When an O atom (bonded to 3 Ru of the surface) of adsorbed atomic O on pristine Ru(0001) (coverage 0.99 per nm²) is calculated with RPBE ΔSCF on r2SCAN+rVV10 geometries, the O 1s BE (vs. E_F, one-point calibration to experiment) is 530.43 eV.

When a surface O atom (bonded to Si, and to Ga of the adsorbate; accepting an H bond from O; 0.3 Å below the adsorbate-free surface's top heavy atom) beside the adsorbed product of the step O-GaMe2* + O3 → O-GaMe(CH2-OOOH)* (earlier: GaMe3 binds at O-H and loses Me as CH4) on α-cristobalite SiO2(101) with 4.9 single silanols per nm² (coverage 0.61 per nm²) is calculated with r2SCAN ΔSCF on r2SCAN+rVV10 geometries (remark: its lab check passed, but had no case like this; the product may have lower forms), the O 1s BE (vs. E_vac of the adsorbate-free surface, one-point calibration to experiment) is 536.86 eV, the O 1s core-level shift with respect to the substrate line is -1.11 eV, the initial-state term of ΔE_B(O 1s) relative to the substrate line is -0.62 eV and the final-state contribution to the O 1s core-level shift relative to the substrate peak is -0.49 eV.

When a surface O atom (bonded to Ga, Zn and In, and to Hf of the adsorbate; 1.7 Å below the adsorbate-free surface's top heavy atom) beside intact adsorbed HfCl4 on clean amorphous InGaZnO4 (coverage 0.86 per nm²) is calculated with HSE06 ΔSCF on r2SCAN+rVV10 geometries (remark: its lab check passed, but had no case like this; one small patch, and a learned potential made the glass), the O 1s BE (vs. E_vac of the adsorbate-free surface, one-point calibration to experiment) is 536.51 eV and the O 1s core-level shift with respect to the substrate line is 0.47 eV.

We ran r2SCAN ΔSCF on r2SCAN+rVV10 geometries on a surface O atom (bonded to 2 H and 2 Al; donating an H bond to Cl, donating 2 H bonds to O; level with the adsorbate-free surface's top heavy atom) beside reacted HCl (split into Cl (with no bond to the surface) and H (on O)) on hydroxylated α-Al2O3(0001), with 15.3 bridging OH per nm² (coverage 0.73 per nm²) (remark: its lab check passed, but had no case like this; other products may be lower) and found that its O 1s BE (vs. E_vac of the adsorbate-free surface, one-point calibration to experiment) is 537.36 eV, its O 1s core-level shift with respect to the substrate line is 3.12 eV, its initial-state term of ΔE_B(O 1s) relative to the substrate line is 2.43 eV and its final-state contribution to the O 1s core-level shift relative to the substrate peak is 0.69 eV.

When an O atom (bonded to O, and to Al and Ni of the surface; one of 2 alike) of intact adsorbed O3 on bare NiAl(110) surface (coverage 1.08 per nm²) is calculated with RPBE ΔSCF on r2SCAN+rVV10 geometries (remark: its lab check passed, but had no case like this; at best metastable, as a reacted form is lower), the O 1s BE (vs. E_F, one-point calibration to experiment) is 531.41 eV.

When an O atom (in C8H10O2Ru; bonded to C, and to 3 Ta of the surface; one of 2 alike) of the adsorbed product of the step Ru(dmbd)(CO)3 → Ru(dmbd)(CO)2* + CO* (dmbd = 2,3-dimethylbutadiene) on bare Ta(110) (coverage 0.81 per nm²) is calculated with RPBE ΔSCF on r2SCAN+rVV10 geometries (remark: its lab check passed, but had no case like this; the product may have lower forms), the O 1s BE (vs. E_F, one-point calibration to experiment) is 532.16 eV.

We ran r2SCAN ΔSCF on an O atom (bonded to 2 Hf at 2.18 to 2.22 Å and 2 Mo at 2.19 to 2.25 Å; 1.7 Å into the monoclinic HfO2(010) from the electrode's outer plane) in a stack of sandwich of m-phase HfO2(010) between molybdenum (110) slabs (oxygen content raised by 5.6 atoms per nm²) (remark: atoms' shifts narrowly missed their lab check; one small model of the interface; the oxide's binding energies are probably too high) and found that its O 1s BE (vs. E_F, calibrated to one measured line) is 530.62 eV.

When an O atom (bonded to Mo, and to Si of the surface) of intact adsorbed MoO2Cl2 on Si(100)-(2×1):F with F–Si–Si–F dimers (coverage 0.85 per nm²) is calculated with HSE06 ΔSCF on r2SCAN+rVV10 geometries (remark: its lab check passed, but had no case like this; a bond of the surface opens; less sure, as electrons probably drifted into a level that the hole pulls down), the O 1s BE (vs. E_vac of the adsorbate-free surface, one-point calibration to experiment) is 536.85 eV.

We ran PBEsol ΔSCF on r2SCAN+rVV10 geometries on a surface O atom (bonded to 3 Mg, and to O of the adsorbate; 2.7 Å below the adsorbate-free surface's top heavy atom) beside adsorbed atomic O on fluorinated MgO(111), with 13.1 bridging F per nm² (coverage 1.09 per nm²) (remark: its lab check passed, but had no case like this; a bond of the surface opens) and found that its O 1s BE (vs. E_vac of the adsorbate-free surface, one-point calibration to experiment) is 538.77 eV and its O 1s core-level shift with respect to the substrate line is 2.05 eV.

When an O atom (bonded to H and O, and to Ta of the surface) of intact adsorbed H2O2 on bare, distorted (100) surface of cubic TaN (coverage 0.65 per nm²) is calculated with r2SCAN ΔSCF on r2SCAN+rVV10 geometries (remark: its lab check passed, but had no case like this; the thin slab distorts; the surface is metastable, as it has a lower form; the slab is probably too thin, so it may be 0.4 eV off; at best metastable, as a reacted form is lower), the O 1s BE (vs. E_F, one-point calibration to experiment) is 533.80 eV.

When a surface O atom (bonded to Hf, and to Hf of the adsorbate; accepting an H bond from O; 0.2 Å above the adsorbate-free surface's top heavy atom) beside the adsorbed product of the step (O)2Hf(NMe2)2* + H2O → (O)2Hf(NMe2)(OH)* + HNMe2 (earlier: Hf(NMe2)4 binds at O-H and loses NMe2 as HNMe2, then the grafted group loses NMe2 as HNMe2 to another O-H) on hydroxylated monoclinic HfO2(-111), with 2.3 terminal OH and 2.3 bridging OH per nm² (coverage 0.76 per nm²) is calculated with r2SCAN ΔSCF on r2SCAN+rVV10 geometries (remark: its lab check passed, but had no case like this; the product may have lower forms), the O 1s BE (vs. E_vac of the adsorbate-free surface, one-point calibration to experiment) is 534.36 eV, the O 1s core-level shift with respect to the substrate line is -0.85 eV, the initial-state term of ΔE_B(O 1s) relative to the substrate line is -0.99 eV and the final-state contribution to the O 1s core-level shift relative to the substrate peak is 0.14 eV.

When an O atom (bonded to 5 Hf at 2.24 to 2.70 Å; 4.3 Å into the amorphous HfO2 from the electrode's outer plane) in a stack of TaN(001)–amorphous HfO2–TaN(001) junction is calculated with r2SCAN ΔSCF (remark: atoms' shifts narrowly missed their lab check; one small model of the interface; the oxide's binding energies are probably too high), the O 1s BE (vs. E_F, calibrated to one measured line) is 531.41 eV.

We ran RPBE ΔSCF on r2SCAN+rVV10 geometries on an O atom (in CO; bonded to C) of reacted Mo(CO)6 (split into C5MoO5 (on Mo and O) and CO (on Mo)) on Mo(110) surface with a 1/2 ML (2×1) oxygen overlayer in threefold sites (coverage 0.89 per nm²) (remark: its lab check passed, but had no case like this; other products may be lower) and found that its O 1s BE (vs. E_F, one-point calibration to experiment) is 531.36 eV.

We ran HSE06 ΔSCF on r2SCAN+rVV10 geometries on a surface O atom (bonded to H and Si, and to Al of the adsorbate; donating an H bond to O; 0.1 Å above the adsorbate-free surface's top heavy atom) beside intact adsorbed AlEt3 on 4H-SiC(0001):OH (all top Si atoms singly terminated) (coverage 1.02 per nm²) (remark: its lab check passed, but had no case like this; an idealized termination) and found that its O 1s BE (vs. E_vac of the adsorbate-free surface, one-point calibration to experiment) is 537.24 eV.

We ran PBEsol ΔSCF on r2SCAN+rVV10 geometries on a surface O atom (bonded to 3 In; 0.4 Å below the surface's top heavy atom; one of 3 alike) of uncovered (111) face of In2O3 in its bixbyite form and found that its O 1s binding energy (referenced to the vacuum level, calibrated to one measured line) is 534.73 eV and its O 1s core-level shift with respect to the substrate line is -0.38 eV.

When an O atom (bonded to C, and to Si of the surface) of intact adsorbed acetic acid on bare NiSi(010), in the setting Pnma, whose b is the shortest axis (coverage 0.89 per nm²) is calculated with RPBE ΔSCF on r2SCAN+rVV10 geometries (remark: its lab check passed, but had no case like this; the thin slab distorts; the surface is metastable, as it has a lower form; at best metastable, as a reacted form is lower), the O 1s BE (vs. E_F, one-point calibration to experiment) is 531.59 eV.

We ran HSE06 ΔSCF on r2SCAN+rVV10 geometries on a surface O atom (bonded to 3 Ga; 1.9 Å below the surface's top heavy atom; one of 4 alike) of (010)-oriented β-Ga2O3 with a hydroxylated surface (terminal OH: 5.8 × 10¹⁴ cm⁻², bridging OH: 5.8 × 10¹⁴ cm⁻²) (remark: its lab check passed, but had no case like this) and found that its O 1s binding energy (referenced to the vacuum level, calibrated to one measured line) is 535.66 eV and its O 1s core-level shift with respect to the substrate line is -0.10 eV.

When an O atom (bonded to 3 Al at 1.78 to 1.91 Å; 3.7 Å into the amorphous Al2O3 from the electrode's outer plane) in a stack of amorphous Al2O3 film with W(110) top and bottom electrodes and 6.2 × 10¹⁴ cm⁻² of extra oxygen is calculated with PBEsol ΔSCF on r2SCAN geometries (remark: atoms' shifts narrowly missed their lab check; one small model of the interface; the stack has a lower, rebuilt form; the oxide's binding energies are probably too high), the O 1s BE (vs. E_F, calibrated to one measured line) is 531.65 eV.

When an O atom (bonded to 4 Al at 1.82 to 2.14 Å; 4.6 Å from the defect's centre; 4.0 Å into the amorphous Al2O3 from the electrode's outer plane) at an O vacancy (1.9 Å into the amorphous Al2O3 from the electrode's outer plane) in a stack of TiN(001)/amorphous Al2O3/TiN(001) with an excess of 5.2 O atoms nm⁻² is calculated with PBEsol ΔSCF on r2SCAN geometries (remark: atoms' shifts narrowly missed their lab check; one small model of the interface; the stack has a lower, rebuilt form; the oxide's binding energies are probably too high), the O 1s BE (vs. E_F, calibrated to one measured line) is 531.64 eV.

We ran PBEsol ΔSCF on r2SCAN+rVV10 geometries on a surface O atom (bonded to H and Ta, and to Hf of the adsorbate; 0.9 Å below the adsorbate-free surface's top heavy atom; one of 2 alike) beside the adsorbed product of the step O-HfCl3* + H2O → O-HfCl2(OH)* + HCl (earlier: HfCl4 binds at O-H and loses Cl as HCl) on am-Ta2O5 with a surface OH concentration of 4.7 per nm² (coverage 0.79 per nm²) (remark: its lab check passed, but had no case like this; one small patch, and a learned potential made the glass; the surface is metastable, as it has a lower form; the product may have lower forms) and found that its O 1s BE (vs. E_vac of the adsorbate-free surface, one-point calibration to experiment) is 536.67 eV and its O 1s core-level shift with respect to the substrate line is 1.33 eV.

We ran r2SCAN ΔSCF on r2SCAN+rVV10 geometries on an O atom (in C9H17N2O3Zr; bonded to O and C; one of 2 alike) of the adsorbed product of the step O-Zr(C5H5)(NMe2)2* + O3 → O-Zr(NMe2)2(C5H5O3)* (earlier: ZrCp(NMe2)3 binds at O-H and loses NMe2 as HNMe2) on hydroxylated monoclinic ZrO2 (-111) facet with 4.5 μ-OH groups per nm² (coverage 0.75 per nm²) (remark: its lab check passed, but had no case like this; the product may have lower forms; less sure, as electrons probably drifted into a level that the hole pulls down) and found that its O 1s BE (vs. E_vac of the adsorbate-free surface, one-point calibration to experiment) is 538.06 eV, its O 1s core-level shift with respect to the substrate line is 3.40 eV and its final-state contribution to the O 1s core-level shift relative to the substrate peak is 1.09 eV.

When an O atom (bonded to 2 Hf at 1.88 to 2.03 Å with an angle of 114°; 3.6 Å into the amorphous HfO2 from the electrode's outer plane) in a stack of W(110)/a-HfO2/W(110) is calculated with LAK ΔSCF on r2SCAN geometries (remark: atoms' shifts narrowly missed their lab check; one small model of the interface; the stack has a lower, rebuilt form; the oxide's binding energies are probably too high), the O 1s BE (vs. E_F, calibrated to one measured line) is 530.50 eV.

When an O atom (bonded to 1 Al at 1.83 Å and 4 Mo at 2.21 to 2.54 Å; 1.2 Å outside the electrode's outer plane) in a stack of amorphous Al2O3 between Mo(110) electrodes with 6.2 more O per nm² is calculated with r2SCAN ΔSCF (remark: atoms' shifts narrowly missed their lab check; one small model of the interface; the stack has a lower, rebuilt form; the oxide's binding energies are probably too high), the O 1s BE (vs. E_F, calibrated to one measured line) is 530.89 eV.

We ran r2SCAN ΔSCF on r2SCAN+rVV10 geometries on an O atom (bonded to H and C; donating an H bond to O) of intact adsorbed acetylacetone (enol) on bare InP(110) surface (coverage 0.68 per nm²) (remark: its lab check passed, but had no case like this; less sure, as electrons probably drifted into a level that the hole pulls down) and found that its O 1s BE (vs. E_vac of the adsorbate-free surface, one-point calibration to experiment) is 538.53 eV.

When the mean line of the regular O atoms inside the amorphous In3GaZn2O8 in a stack of a-Al2O3 on a-In3GaZn2O8 is calculated with HSE06 ΔSCF (remark: one small model of the interface), the O 1s binding energy relative to the valence band maximum of amorphous In3GaZn2O8, calibrated to one measured peak is 527.79 eV.

We ran r2SCAN ΔSCF on r2SCAN+rVV10 geometries on an O atom (in O3Ru; bonded to Ru, and to Al and Ru of the surface) of reacted RuO4 (split into O2Ru (on Al and Ru) and 2 × O (on Al and Ru)) on bare RuAl(110) surface (coverage 1.00 per nm²) (remark: its lab check passed, but had no case like this; other products may be lower) and found that its O 1s BE (vs. E_F, one-point calibration to experiment) is 529.94 eV.

We ran r2SCAN ΔSCF on HSE06 geometries on the mean line of the regular O atoms inside the amorphous SiO2 in a stack of a-Al2O3 on a-SiO2 (remark: one small model of the interface; includes this model's interface dipole) and found that its O 1s binding energy relative to the valence band maximum of amorphous Al2O3, calibrated to one measured peak is 530.14 eV.

When an O atom (in a molecule with no bond to the surface; bonded to H and C; donating an H bond to N) of intact adsorbed HCOOH on β-Si3N4(0001) slab terminated by 6.0 NH2 and 6.0 NH per square nanometer of surface (coverage 0.67 per nm²) is calculated with r2SCAN ΔSCF on r2SCAN+rVV10 geometries (remark: its lab check passed, but had no case like this), the O 1s BE (vs. E_vac of the adsorbate-free surface, one-point calibration to experiment) is 537.09 eV.

We ran HSE06 ΔSCF on the mean line of the regular O atoms inside the β-Ga2O3 in a stack of amorphous SiO2 on (010) β-Ga2O3 (remark: one small model of the interface) and found that its core-level O 1s binding energy (from the valence band maximum of β-Ga2O3, calibrated to one measured line) is 527.87 eV.

When an O atom (bonded to C and Si; one of 4 alike) of gaseous tetraethoxysilane (Si(OEt)4) (isolated molecule) is calculated with RPBE ΔSCF on r2SCAN+rVV10 geometries, the O 1s binding energy (referenced to the vacuum level, calibrated to one measured line) is 537.43 eV and the O 1s XPS peak shift in binding energy, referenced to O with 2 bonded H neighbours in H2O vapour is -2.47 eV.

When a surface O atom (bonded to H and 3 La; 0.2 Å below the adsorbate-free surface's top heavy atom) beside the adsorbed product of the step O-H* + MoO2Cl2 → O-MoO2Cl* + HCl on hydroxylated h-La2O3(0001) with 10.0 OH nm⁻² (coverage 0.83 per nm²) is calculated with PBEsol ΔSCF on r2SCAN+rVV10 geometries (remark: its lab check passed, but had no case like this; one of several forms of this termination; the surface is metastable, as it has a lower form; the product may have lower forms; a little less sure, as it converged slowly), the O 1s BE (vs. E_vac of the adsorbate-free surface, one-point calibration to experiment) is 534.36 eV.

We ran r2SCAN ΔSCF on r2SCAN+rVV10 geometries on an O atom (in C5MoO5; bonded to C and Mo; one of 2 alike) of reacted Mo(CO)6 (split into C5MoO5 (on Ir and O) and CO (on Ir)) on Ir(111)-(2×2) with 0.25 ML of O in fcc sites (coverage 0.98 per nm²) (remark: its lab check passed, but had no case like this; other products may be lower) and found that its O 1s BE (vs. E_F, one-point calibration to experiment) is 530.90 eV.